Computed values

Ge₂SeS₃ (space group P1, no. 1) was studied in MACE-MPA-0 (machine-learned potential) (remark: doubtful: it relaxed to a cell whose proportions differ from the given one's by over 8%), where its bulk modulus K equals 11 GPa.
A neutral Ta monovacancy (v_Ta) (site 3 of 3) in Ta₃VO₁₀ (space group Amm2, no. 38) (28-atom cell, from the pure elements) was studied in WC (remark: doubtful: it includes the strain energy of another functional's geometry), where its E_form equals 17.58 eV.